formula & system & method & remark & result \\
\hline
HCOOH* → HCO* + OH* on the Rh(111) surface with 1.3 (Cp) nm⁻² preadsorbed & slab area 1.57 × 10⁻¹⁴ cm² per cell & harmonic transition-state theory on optB88-vdW//rev-vdW-DF2 & the same calculation in rev-vdW-DF2 missed its lab check on clean surfaces' barriers; any barrier to entering the layer is left out & log10 of the reactive sticking coefficient at 300 °C, neglecting site blocking by the layer -0.5 \\
N$_{2}$H$_{4}$* → 2 NH$_{2}$* on CH$_{3}$-precovered Ru(0001) (5.9 CH$_{3}$/nm²) & slab area 1.02 × 10⁻¹⁴ cm² per cell & harmonic transition-state theory on optB88-vdW//rev-vdW-DF2 & the same calculation in rev-vdW-DF2 missed its lab check on clean surfaces' barriers; any barrier to entering the layer is left out & log10 of the reactive sticking coefficient at 300 °C, neglecting site blocking by the layer 0.0 \\
reaction Ni(iPr-dad)2* → Ni(iPr-dad)* + iPr-dad* on Ni/Si-terminated NiSi(111) precovered with 0.6 iPr-dad per nm² & 1.54 nm² cell, iPr-dad: 1,4-diisopropyl-1,4-diazabutadiene & harmonic transition-state theory on rev-vdW-DF2 & this method missed its lab check on clean surfaces' barriers; the layer rearranges into a higher form than its reference, and a lower one may exist; any barrier to entering the layer is left out; DFT didn't follow the whole path; may be too fast, as any rise to the separated fragments isn't counted & log10 of the reactive sticking coefficient at 300 °C, neglecting site blocking by the layer -2.4 \\
dissociation of Ir(acac)3* into Ir(acac)2* and acac* on Ir(111) with 15.5 preadsorbed Zn atoms per nm² & 1.61 nm² cell, acac: acetylacetonate & harmonic transition-state theory on RPBE//rev-vdW-DF2 & may be too fast, as any rise to the separated fragments isn't counted & log₁₀ of the surface reaction probability per collision from the gas phase at 300 °C -39.4 \\
reaction Mo(CH2CHCH2)Cp(CO)2* → Mo(CH2CHCH2)(CO)2* + (Cp)* on Mo(110) precovered with 11.4 O per nm² & slab area 1.75 × 10⁻¹⁴ cm² per cell & harmonic transition-state theory on optB88-vdW//rev-vdW-DF2 & the same calculation in rev-vdW-DF2 missed its lab check on clean surfaces' barriers; the layer has a lower arrangement that the search missed; the layer rearranges into a higher form than its reference, and a lower one may exist; a lower path may have been missed; only an estimate, as no saddle converged; may be too fast, as any rise to the separated fragments isn't counted; DFT didn't follow the whole path & log10 of the reactive sticking coefficient at 300 °C, neglecting site blocking by the layer -19.5 \\
dissociation of adsorbed SiH$_{3}$N(CH$_{3}$)$_{2}$ into adsorbed SiH$_{2}$N(CH$_{3}$)$_{2}$ and adsorbed H on the Si-terminated (111) surface of CoSi$_{2}$ precovered with 4.0 cyclopentadienyl (Cp) per nm² & slab area 1.49 × 10⁻¹⁴ cm² per cell & harmonic transition-state theory on optB88-vdW//rev-vdW-DF2 & the same calculation in rev-vdW-DF2 missed its lab check on clean surfaces' barriers; the layer has a lower arrangement that the search missed; the saddle has no imaginary mode on a rigid slab; the layer rearranges into a higher form than its reference, and a lower one may exist; may be too fast, as any rise to the separated fragments isn't counted & log10 of the reactive sticking coefficient at 300 °C, neglecting site blocking by the layer -11.2 \\
the reaction SiH2I2* → SiHI2* + H* on Si-terminated tetragonal WSi2(112) precovered with 9.6 CO per nm² & 1.24 nm² cell & harmonic transition-state theory on r²SCAN+rVV10//rev-vdW-DF2 & the same calculation in rev-vdW-DF2 missed its lab check on clean surfaces' barriers; the layer has a lower arrangement that the search missed; the surface itself rearranges; counts from the reactant's rearranged layer; the search may have missed a lower arrangement of the layer; may include a further rebuilding of the surface; the layer is metastable; only an estimate, as no saddle converged & log10 of the reactive sticking coefficient at 300 °C, neglecting site blocking by the layer -18.6 \\
H loss from Si$_{3}$H$_{8}$* to give SiH$_{3}$SiH$_{2}$SiH$_{2}$* and H* on the Si-terminated (210) facet of HfSi (axis convention b < c < a) & - & harmonic transition-state theory on r²SCAN+rVV10//rev-vdW-DF2 & the same calculation in rev-vdW-DF2 missed its lab check on barriers & log₁₀ of the surface reaction probability per collision from the gas phase at 300 °C 0.0 \\
the reaction Si2Cl6* → 2 SiCl3* on Si-terminated NbSi2(10-12) precovered with 6.5 CH3 per nm² & 1.53 nm² cell & harmonic transition-state theory on RPBE//rev-vdW-DF2 & the surface itself rearranges; the layer rearranges into a higher form than its reference, and a lower one may exist; may include a further rebuilding of the surface; any barrier to entering the layer is left out; may be too fast, as any rise to the separated fragments isn't counted; further bonds break past the saddle & log10 of the reactive sticking coefficient at 300 °C, neglecting site blocking by the layer -38.3 \\
dissociation of adsorbed HF into adsorbed F and H on Al-terminated Al$_{3}$Ta(110) precovered with 17.2 F per nm² & slab area 1.4 × 10⁻¹⁴ cm² per cell & harmonic transition-state theory on rev-vdW-DF2 & this method missed its lab check on clean surfaces' barriers; the layer has a lower arrangement that the search missed; the surface itself rearranges; counts from the reactant's rearranged layer; the top may be too high, as its layer is in a higher form than the reactant's; may include a further rebuilding of the surface; the layer is metastable & log10 of the reactive sticking coefficient at 300 °C, neglecting site blocking by the layer -8.4 \\
splitting of surface-bound SiH$_{2}$I$_{2}$ into surface-bound SiH$_{2}$I and one iodine adatom on the Si termination of C54-TiSi$_{2}$(111) precovered with N(CH$_{3}$)$_{2}$ at an areal density of 3.7 nm⁻² & slab area 1.36 × 10⁻¹⁴ cm² per cell & harmonic transition-state theory on RPBE//rev-vdW-DF2 & the layer rearranges into a higher form than its reference, and a lower one may exist; any barrier to entering the layer is left out & log10 of the reactive sticking coefficient at 300 °C, neglecting site blocking by the layer -20.7 \\
Ti(CH$_{3}$)Cl$_{3}$* dissociation to TiCl$_{3}$* and CH$_{3}$* on the Al-terminated Al$_{3}$Ti(110) surface at a precoverage of 10.7 C nm⁻² & slab area 1.4 × 10⁻¹⁴ cm² per cell & harmonic transition-state theory on optB88-vdW//rev-vdW-DF2 & the same calculation in rev-vdW-DF2 missed its lab check on clean surfaces' barriers; the layer has a lower arrangement that the search missed; the surface itself rearranges; counts from the reactant's rearranged layer; the top may be too high, as its layer is in a higher form than the reactant's; may include a further rebuilding of the surface; any barrier to entering the layer is left out & log10 of the reactive sticking coefficient at 300 °C, neglecting site blocking by the layer 0.0 \\
bond scission Si$_{3}$H$_{8}$* → SiH$_{3}$SiH$_{2}$SiH$_{2}$* + H* on Ru/Si-terminated CsCl-structure RuSi(110) bearing 3.1 coadsorbed PF$_{3}$ per nm² & slab area 0.97 × 10⁻¹⁴ cm² per cell & harmonic transition-state theory on RPBE//rev-vdW-DF2 & - & log10 of the reactive sticking coefficient at 300 °C, neglecting site blocking by the layer -7.4 \\
reaction AlCpI2* → AlCpI* + I* on Al/Cu-terminated η2-CuAl(001) (axes b < c < a) & - & harmonic transition-state theory on r²SCAN+rVV10//rev-vdW-DF2 & the same calculation in rev-vdW-DF2 missed its lab check on barriers; the barrier may be too low, as DFT didn't follow the whole path & log₁₀ of the surface reaction probability per collision from the gas phase at 300 °C 0.0 \\
reaction SiCl$_{4}$* → SiCl$_{3}$* + Cl* on Si-terminated Mo$_{3}$Si(110) precovered with 3.0 CO per nm² & slab area 1.35 × 10⁻¹⁴ cm² per cell & harmonic transition-state theory on r²SCAN+rVV10//rev-vdW-DF2 & the same calculation in rev-vdW-DF2 missed its lab check on clean surfaces' barriers; any barrier to entering the layer is left out; DFT didn't follow the whole path; may be too fast, as any rise to the separated fragments isn't counted & log10 of the reactive sticking coefficient at 300 °C, neglecting site blocking by the layer -3.4 \\